Calculations on an O atom (bonded to 2 In and 1 Zn; 3.48 Å from the defect) at an O vacancy (charge 0; the missing O was bonded to 3 In and 1 Zn; nearest metals In at 1.6 Å, In at 2.1 Å, In at 2.4 Å, Zn at 2.7 Å and In at 3.7 Å) in amorphous In-Zn oxide (In:Zn = 2:1) with LAK on r²SCAN geometries (remark: such values missed their lab check; a learned potential made the glass; it may ionize in a larger cell) yield a ¹⁷O QCC (C_Q) of 4.11 MHz. With DFT-r2SCAN, we obtain for an O atom (neighbours Ga at 1.84 Å (which has 4 O), Zn at 1.91 Å (4 O), Zn at 1.97 Å (5 O), In at 2.63 Å (4 O); H at 2.05 Å; 2.05 Å from the defect) at an O vacancy with one H 3.1 Å away (charge -1; as H on metal; the missing O was bonded to 1 In, 2 Ga and 1 Zn; the metals nearest to the vacant site are Zn at 1.6 Å, In at 2.0 Å, Ga at 2.3 Å, In at 3.2 Å and Ga at 3.4 Å) in a-InGaZnO4 (low density, 5.24 g/cc) (remark: such values missed their lab check; a learned potential made the glass; it may ionize in a larger cell; metals trap two of the electrons, and in HSE06 such forms are almost never as stable as charge +1; the sign means little, as η is near 1) a ¹⁷O QCC (C_Q) of 2.98 MHz and a quadrupole asymmetry parameter η of 0.89. Calculations on an O atom (bonded to 3 In and 1 Ga; 2.41 Å from the defect) at an O vacancy holding one H (charge +1; as H on metal; the missing O was bonded to 2 In and 1 Ga; nearest metals In at 1.8 Å, In at 2.2 Å, Ga at 2.8 Å, In at 3.2 Å and In at 3.6 Å) in a-In–Ga–Zn–O with cation ratio In:Ga:Zn = 10:1:1 with LAK on r²SCAN geometries (remark: such values missed their lab check; a learned potential made the glass) yield a ¹⁷O QCC (C_Q) of -3.29 MHz. With HSE06 on r²SCAN geometries, we obtain for an O atom (bonded to 3 Ga; 2.98 Å from the defect) at an O vacancy holding one H (charge +1; as H on metal; the missing O was bonded to 3 Ga; nearest metals Ga at 1.8 Å, Ga at 2.0 Å, Ga at 2.1 Å, Ga at 3.1 Å and Ga at 3.6 Å) in amorphous In-Ga oxide (In:Ga = 1:5) (remark: such values missed their lab check; a learned potential made the glass) a ¹⁷O QCC (C_Q) of 5.59 MHz. Calculations on an O atom (bonded to 3 In and 1 Ga; 3.09 Å from the defect) at an O vacancy holding one H (charge +1; as H on metal; the missing O was bonded to 4 In; nearest metals In at 2.0 Å, In at 2.2 Å, In at 2.3 Å, In at 2.6 Å and In at 3.6 Å) in amorphous In-Ga oxide (In:Ga = 2:1) with DFT-r2SCAN (remark: such values missed their lab check; a learned potential made the glass) yield a ¹⁷O QCC (C_Q) of 1.57 MHz and a quadrupole asymmetry parameter η of 0.25. Calculations on an O atom (bonded to 1 Ga and 2 Zn; 3.94 Å from the defect) at an O vacancy holding two H (charge 0; as two H on metals; the missing O was bonded to 1 Ga and 3 Zn; nearest metals Ga at 1.8 Å, Zn at 2.1 Å, Zn at 2.2 Å, Zn at 3.1 Å and Zn at 3.2 Å) in a-Ga-Zn-O (cation ratio Ga:Zn = 1:2) with HSE06 on r²SCAN geometries (remark: such values missed their lab check; a learned potential made the glass; includes a lasting rearrangement of the glass) yield a ¹⁷O QCC (C_Q) of 4.32 MHz. With HSE06 on r²SCAN geometries, we obtain for an O atom (bonded to 3 In and 1 Ga; 2.97 Å from the defect) at an O vacancy (charge +2; the missing O was bonded to 2 In and 1 Ga; nearest metals In at 2.3 Å, Ga at 2.3 Å, In at 2.4 Å, Ga at 3.2 Å and In at 3.4 Å) in a-In-Ga-O (cation ratio In:Ga = 3:1) (remark: such values missed their lab check; a learned potential made the glass; includes a lasting rearrangement of the glass) a ¹⁷O QCC (C_Q) of -2.93 MHz. With LAK on r²SCAN geometries, we obtain for an O atom (of a hydroxyl; neighbours Ga at 1.93 Å (which has 4 O), In at 2.28 Å (7 O); H at 1.003 Å; 1.0 Å from the defect) at interstitial H (charge -1; as a hydroxyl; nearest metals Ga at 2.4 Å, In at 2.6 Å, Ga at 2.7 Å, Ga at 2.8 Å and Ga at 3.1 Å) in a-In-Ga-O (cation ratio In:Ga = 1:2) (remark: such values missed their lab check; a learned potential made the glass; metals trap two of the electrons, and in HSE06 such forms are almost never as stable as charge +1; includes a lasting rearrangement of the glass) a ¹⁷O QCC (C_Q) of -4.60 MHz and a quadrupole asymmetry parameter η of 0.73. Calculations on an O atom (bonded to 3 Ga; to 4 Ga without the defect; 3.60 Å from the defect) at an O vacancy (charge 0; the missing O was bonded to 4 Ga; nearest metals Ga at 2.0 Å, Ga at 2.1 Å, Ga at 2.3 Å, Ga at 2.3 Å and Ga at 3.1 Å) in amorphous Ga2O3 with LAK on r²SCAN geometries (remark: such values missed their lab check; a learned potential made the glass) yield a ¹⁷O QCC (C_Q) of 4.79 MHz. With LAK on r²SCAN geometries, we obtain for an O atom (bonded to 3 In and 1 Zn; 3.24 Å from the defect) at an O vacancy holding one H (charge +1; as H on metal; the missing O was bonded to 2 In, 1 Ga and 1 Zn; nearest metals In at 2.0 Å, In at 2.1 Å, Ga at 2.7 Å, Zn at 2.9 Å and Zn at 3.0 Å) in a-In–Ga–Zn–O with cation ratio In:Ga:Zn = 3:2:1 (remark: such values missed their lab check; a learned potential made the glass; the sign means little, as η is near 1) a ¹⁷O QCC (C_Q) of 2.97 MHz. Calculations on an O atom (bonded to 2 Ga and 1 Zn at 1.84 to 2.14 Å) in a-Ga-Zn-O (cation ratio Ga:Zn = 2:1) (undefected host, quenched structure no. 5) with HSE06 on r²SCAN geometries (remark: such values missed their lab check; a learned potential made the glass) yield a ¹⁷O QCC (C_Q) of 4.61 MHz. With HSE06 on r²SCAN geometries, we obtain for an O atom (bonded to 2 Ga and 1 Zn; 3.14 Å from the defect) at interstitial H (charge -1; as H on metal; nearest metals Zn at 1.5 Å, Zn at 2.0 Å, Zn at 2.7 Å, Zn at 2.8 Å and Zn at 3.0 Å) in a-Ga-Zn-O (cation ratio Ga:Zn = 1:5) (remark: such values missed their lab check; a learned potential made the glass; usually not the lowest form at this charge) a ¹⁷O QCC (C_Q) of 5.36 MHz. With LAK on r²SCAN geometries, we obtain for an O atom (bonded to 2 Ga and 2 Zn; to 2 Ga and 1 Zn without the defect; 2.44 Å from the defect) at an O vacancy holding two H (charge +2; as one H on metal and a hydroxyl; the missing O was bonded to 2 Ga and 1 Zn; nearest metals Ga at 1.7 Å, Ga at 1.9 Å, Zn at 2.3 Å, Zn at 2.7 Å and Ga at 3.4 Å) in a-Ga-Zn-O (cation ratio Ga:Zn = 1:1) (remark: such values missed their lab check; a learned potential made the glass) a ¹⁷O QCC (C_Q) of -2.33 MHz. Calculations on an O atom (bonded to 1 In, 1 Ga and 2 Zn; 3.33 Å from the defect) at an O vacancy (charge 0; the missing O was bonded to 1 Ga and 3 Zn; nearest metals Ga at 1.4 Å, Zn at 1.7 Å, Zn at 1.8 Å, Zn at 2.5 Å and Zn at 3.5 Å) in a-In–Ga–Zn–O with cation ratio In:Ga:Zn = 1:3:6 with HSE06 on r²SCAN geometries (remark: such values missed their lab check; a learned potential made the glass) yield a ¹⁷O QCC (C_Q) of -2.73 MHz. With HSE06 on r²SCAN geometries, we obtain for an O atom (bonded to 3 In and 1 Zn; 2.77 Å from the defect) at an O vacancy (charge +2; the missing O was bonded to 2 In and 1 Zn; nearest metals In at 2.2 Å, In at 2.3 Å, Zn at 2.5 Å, Zn at 2.9 Å and Ga at 3.5 Å) in amorphous In-Ga-Zn oxide (In:Ga:Zn = 2:1:2) (remark: such values missed their lab check; a learned potential made the glass) a ¹⁷O QCC (C_Q) of -2.80 MHz. With HSE06 on r²SCAN geometries, we obtain for an O atom (bonded to 3 In and 1 Zn at 2.01 to 2.23 Å) in a-In–Ga–Zn–O with cation ratio In:Ga:Zn = 5:1:6 (undefected host, quenched structure no. 7) (remark: such values missed their lab check; a learned potential made the glass) a ¹⁷O QCC (C_Q) of -2.35 MHz. Calculations on an O atom (bonded to 4 In; 1.97 Å from the defect) at interstitial H (charge -1; as a hydroxyl; nearest metals In at 2.6 Å, In at 2.7 Å, In at 2.7 Å, In at 2.7 Å and In at 2.9 Å) in amorphous In2O3 with HSE06 on r²SCAN geometries (remark: such values missed their lab check; a learned potential made the glass; it may ionize in a larger cell; metals trap two of the electrons, and in HSE06 such forms are almost never as stable as charge +1; the sign means little, as η is near 1) yield a ¹⁷O QCC (C_Q) of -2.89 MHz. With DFT-r2SCAN, we obtain for an O atom (bonded to 3 In; to 3 In and 1 Zn without the defect; 2.28 Å from the defect) at an O vacancy (charge +2; the missing O was bonded to 3 In; nearest metals In at 2.3 Å, In at 2.4 Å, In at 2.8 Å, In at 3.6 Å and In at 3.6 Å) in amorphous In-Ga-Zn oxide (In:Ga:Zn = 4:1:1) (remark: such values missed their lab check; a learned potential made the glass; includes a lasting rearrangement of the glass) a ¹⁷O QCC (C_Q) of 4.45 MHz and a quadrupole asymmetry parameter η of 0.76. Calculations on an O atom (bonded to 3 Ga; 2.65 Å from the defect) at an O vacancy (charge 0; the missing O was bonded to 3 Ga; nearest metals Ga at 1.3 Å, Ga at 1.4 Å, Ga at 3.0 Å, Ga at 3.2 Å and Ga at 3.5 Å) in a-Ga-Zn-O (cation ratio Ga:Zn = 5:1) with DFT-r2SCAN (remark: such values missed their lab check; a learned potential made the glass; includes a lasting rearrangement of the glass) yield a ¹⁷O QCC (C_Q) of 4.94 MHz and a quadrupole asymmetry parameter η of 0.43. Calculations on an O atom (bonded to 1 In and 3 Zn; 2.92 Å from the defect) at two interstitial H from a split H2 (charge 0; as one H on metal and a hydroxyl; the metals nearest to either H are Zn at 1.6 Å, Zn at 2.3 Å, Zn at 2.4 Å, Zn at 2.4 Å and Zn at 2.6 Å) in a-In-Zn-O (cation ratio In:Zn = 1:3) with DFT-r2SCAN (remark: such values missed their lab check; a learned potential made the glass) yield a ¹⁷O QCC (C_Q) of 1.67 MHz and a quadrupole asymmetry parameter η of 0.53. Calculations on an O atom (bonded to 4 Zn; 3.37 Å from the defect) at two interstitial H from a split H2 (charge 0; as one H on metal and a hydroxyl; the metals nearest to either H are Zn at 1.6 Å, Zn at 2.4 Å, Zn at 2.5 Å, In at 2.6 Å and In at 2.7 Å) in a-In-Zn-O (cation ratio In:Zn = 1:5) with LAK on r²SCAN geometries (remark: such values missed their lab check; a learned potential made the glass; includes a lasting rearrangement of the glass) yield a ¹⁷O QCC (C_Q) of -1.70 MHz. Calculations on an O atom (bonded to 2 In and 1 Ga; 2.41 Å from the defect) at an O vacancy holding one H (charge +1; as H on metal; the missing O was bonded to 3 In and 1 Zn; nearest metals In at 2.1 Å, In at 2.2 Å, Zn at 2.2 Å, In at 2.4 Å and Ga at 2.9 Å) in a-In–Ga–Zn–O with cation ratio In:Ga:Zn = 3:1:1 with DFT-r2SCAN (remark: such values missed their lab check; a learned potential made the glass) yield a ¹⁷O QCC (C_Q) of 6.30 MHz and a quadrupole asymmetry parameter η of 0.11. With LAK on r²SCAN geometries, we obtain for an O atom (neighbours In at 2.15 Å (which has 5 O), In at 2.19 Å (6 O), In at 2.19 Å (6 O), In at 2.38 Å (6 O); 3.39 Å from the defect) at an O vacancy holding one H (charge +1; as H on metal; the missing O was bonded to 2 In and 1 Zn; nearest metals Zn at 1.9 Å, In at 2.2 Å, In at 2.6 Å, Zn at 2.7 Å and In at 3.3 Å) in a-In-Zn-O (cation ratio In:Zn = 5:1) (remark: such values missed their lab check; a learned potential made the glass; includes a lasting rearrangement of the glass) a ¹⁷O QCC (C_Q) of -1.63 MHz and a quadrupole asymmetry parameter η of 0.13. With DFT-r2SCAN, we obtain for an O atom (bonded to 1 In, 1 Ga and 1 Zn; 2.78 Å from the defect) at interstitial H (charge -1; as H on metal; nearest metals Ga at 1.8 Å, In at 1.9 Å, Ga at 2.8 Å, Ga at 3.0 Å and Zn at 3.2 Å) in a-In–Ga–Zn–O with cation ratio In:Ga:Zn = 1:4:1 (remark: such values missed their lab check; a learned potential made the glass; usually not the lowest form at this charge) a ¹⁷O QCC (C_Q) of 5.00 MHz and a quadrupole asymmetry parameter η of 0.63. Calculations on an O atom (bonded to 3 Ga; 2.78 Å from the defect) at an O vacancy (charge 0; the missing O was bonded to 1 In and 2 Ga; nearest metals In at 1.3 Å, Ga at 1.8 Å, Ga at 2.4 Å, In at 3.3 Å and Zn at 3.5 Å) in a-In–Ga–Zn–O with cation ratio In:Ga:Zn = 2:3:1 with LAK on r²SCAN geometries (remark: such values missed their lab check; a learned potential made the glass) yield a ¹⁷O QCC (C_Q) of 5.12 MHz. With LAK on r²SCAN geometries, we obtain for an O atom (neighbours In at 2.06 Å (which has 4 O), In at 2.15 Å (6 O), In at 2.29 Å (6 O); 2.64 Å from the defect) at interstitial H (charge -1; as H on metal; nearest metals Zn at 1.8 Å, In at 2.0 Å, In at 2.1 Å, Zn at 2.9 Å and Zn at 2.9 Å) in a-In-Zn-O (cation ratio In:Zn = 1:2) (remark: such values missed their lab check; a learned potential made the glass; usually not the lowest form at this charge; includes a lasting rearrangement of the glass) a ¹⁷O QCC (C_Q) of 4.39 MHz and a quadrupole asymmetry parameter η of 0.47. Calculations on an O atom (bonded to 3 In; 3.77 Å from the defect) at an O vacancy (charge +2; the missing O was bonded to 3 In and 1 Ga; nearest metals In at 2.2 Å, In at 2.3 Å, Ga at 2.4 Å, In at 2.5 Å and In at 3.3 Å) in a-In–Ga–Zn–O with cation ratio In:Ga:Zn = 2:1:1 with DFT-r2SCAN (remark: such values missed their lab check; a learned potential made the glass; the sign means little, as η is near 1) yield a ¹⁷O QCC (C_Q) of 3.38 MHz and a quadrupole asymmetry parameter η of 0.90. Calculations on an O atom (bonded to 1 In, 1 Ga and 2 Zn; 3.84 Å from the defect) at interstitial H (charge +1; as a hydroxyl; nearest metals Ga at 2.5 Å, Ga at 2.5 Å, Zn at 2.9 Å, In at 3.0 Å and In at 3.9 Å) in a-In–Ga–Zn–O with cation ratio In:Ga:Zn = 1:2:1 with DFT-r2SCAN (remark: such values missed their lab check; a learned potential made the glass; the sign means little, as η is near 1) yield a ¹⁷O QCC (C_Q) of -3.47 MHz and a quadrupole asymmetry parameter η of 0.93. With LAK on r²SCAN geometries, we obtain for an O atom (bonded to 1 In, 1 Ga and 2 Zn; 3.74 Å from the defect) at interstitial H (charge +1; as a hydroxyl; nearest metals Ga at 2.5 Å, Ga at 2.5 Å, Ga at 3.3 Å, Zn at 3.4 Å and Ga at 3.5 Å) in amorphous In-Ga-Zn oxide (In:Ga:Zn = 1:3:2) (remark: such values missed their lab check; a learned potential made the glass; the sign means little, as η is near 1) a ¹⁷O QCC (C_Q) of -1.94 MHz. With DFT-r2SCAN, we obtain for an O atom (bonded to 2 In and 2 Zn; 3.19 Å from the defect) at an O vacancy with one H 3.3 Å away (charge -1; as H on metal; the missing O was bonded to 3 In and 1 Zn; the metals nearest to the vacant site are In at 1.7 Å, In at 2.1 Å, In at 2.5 Å, In at 2.7 Å and Zn at 3.7 Å) in a-In–Ga–Zn–O with cation ratio In:Ga:Zn = 3:1:2 (remark: such values missed their lab check; a learned potential made the glass; it may ionize in a larger cell; metals trap two of the electrons, and in HSE06 such forms are almost never as stable as charge +1) a ¹⁷O QCC (C_Q) of -1.59 MHz and a quadrupole asymmetry parameter η of 0.08. Calculations on an O atom (bonded to 1 In and 2 Ga; 3.84 Å from the defect) at interstitial H (charge -1; as a hydroxyl; nearest metals Ga at 2.4 Å, Ga at 2.6 Å, Ga at 2.6 Å, In at 2.7 Å and In at 3.4 Å) in a-In-Ga-O (cation ratio In:Ga = 1:1) with LAK on r²SCAN geometries (remark: such values missed their lab check; a learned potential made the glass; metals trap two of the electrons, and in HSE06 such forms are almost never as stable as charge +1) yield a ¹⁷O QCC (C_Q) of 4.65 MHz.